Simulation summary

monoclinic TiMoGeSi3 (C2); SCAN; computed band gap: 0.00 eV
MnFeGe4 (I422); DFT-PBEsol; density of electronic states g(E) within roughly 0.2 eV on either side of the Fermi level: 0.543 states/eV per atom; spin polarization near the Fermi level: -23.63 %; largest on-site spin moment: 1.361 μ_B
ZnTe (F-43m), +2.4% biaxial strain in the (001) plane; DFT-PBEsol; computed band gap: 1.01 eV [experimental value: unstrained ZnTe (cubic, F-43m): band gap = 2.28 eV (300 K, direct)]
tetragonal MgLuIn3Zn3 intermetallic (P-4m2); DFT-PBEsol; ρ: 7.853 g/cm^3; mean NN distance: 2.954 Å; cell parameter a: 4.290 Å; length of lattice vector c: 8.501 Å; ⟨d_NN⟩ (Zn site, 12-fold coordination): 3.006 Å
rhombohedral AuAlSbCl (R3m), at a pressure of 1.5 GPa; DFT-PBE; density of electronic states g(E) within roughly 0.2 eV on either side of the Fermi level: 0.352 states/eV per atom; average Fermi velocity: 6.846 10⁵ m/s
trigonal TiSn2SSe5 (P3m1), ε = +3% along [11-20], all other strain components zero; r2SCAN+D3(BJ); computed smallest direct gap: 0.444 eV
B20 MnSi, uniaxially strained by +3% along [110]; DFT-PBEsol; density of electronic states g(E) within roughly 0.2 eV on either side of the Fermi level: 0.685 states/eV per atom; spin polarization near the Fermi level: -46.24 %; largest on-site spin moment: 1.075 μ_B [experimental value: unstrained MnSi (cubic B20, P213): ordered moment = 0.4 μB (for Mn, helimagnetic ordered state)]
trigonal SrBiSbO6 (P312); DFT-PBEsol; ε_s: 10.4
orthorhombic sodium manganese chloride (Na2MnCl4) (Pbam), ferromagnetically ordered; RPBE; largest on-site spin moment: 4.692 μ_B
cubic aluminum nitride (AlN) (Fm-3m); PBE+D3; ε_s: 18.3 [experimental value: AlN (2H, P63mc): static permittivity = 8.5]
RhIrO4 (Cmmm), +2% biaxial strain in the (100) plane; DFT-PBEsol; density of electronic states g(E) within roughly 0.2 eV on either side of the Fermi level: 0.553 states/eV per atom
Ru4GeSi3 (R3), +2.4% uniaxial strain along [0001], other dimensions held; DFT-r2SCAN; computed smallest direct gap: 0.302 eV
orthorhombic Sm3Mn4Sn4 intermetallic (Immm); DFT-PBE; cell parameter a: 4.589 Å; lattice parameter b: 7.359 Å; length of lattice vector c: 14.80 Å
monoclinic SiGe (P2_1/m), (001) in-plane biaxial strain of -1%; Tersoff (force field); wavenumber of the lowest-lying optical phonon at the Brillouin zone centre (negative if imaginary): 126.0 cm^-1
rhombohedral silver gold oxide (AgAu3O2) (R-3m); DFT-PBEsol; directionally averaged hole effective mass (harmonic mean): 0.301 m_0; Voigt–Reuss–Hill shear modulus: 10.17 GPa; Young's modulus (Voigt–Reuss–Hill average): 29.21 GPa; elastic tensor component C11: 99.77 GPa; elastic tensor component C12: 64.51 GPa
hexagonal CaPb9Co2 intermetallic (P6/mmm); DFT (LDA); density of electronic states g(E) within roughly 0.4 eV on either side of the Fermi level: 0.734 states/eV per atom; largest on-site spin moment: 0.000 μ_B